First-principles data

formula & symmetry & theory & energy of formation [eV per atom] \\
\hline
CoPt3Si8 & Cmmm & PBEsol & -0.54 \\
ordered GeAs₀.₂₅P₀.₇₅ & I4mm & PBEsol & 0.00 \\